First-principles data

| Compound | Space group | System | Method | ¹³C hyperfine tensor eigenvalue with the smallest absolute value [MHz] | ¹³C hyperfine principal value A2 (intermediate in magnitude) [MHz] | Largest-magnitude principal component of the carbon-13 HFC tensor [MHz] | Core spin-polarisation contribution to the ¹³C Fermi contact term [MHz] |
|---|---|---|---|---|---|---|---|
| 4H-carborundum | - | Pd substituting for Si (PdSi), 4H polytype, charge +1, spin 1/2, on the hexagonal site of Si, about C3v symmetry, nucleus: C with 3 Si at 1.88 to 1.90 Å and 1 Pd at 2.02 Å, 3.38 Å from the atom with the most spin, mean of 3 alike | HSE | -1.89 | -2.80 | 14.9 | -5.16 |
| carbon | Fd3̄m | substitutional Co (CoC), charge -2, spin 3/2, about Td symmetry, nucleus: C with 4 C at 1.54 to 1.56 Å, 2.95 Å from the atom with the most spin, mean of 12 alike | HSE | 1.53 | 1.90 | 3.35 | -0.35 |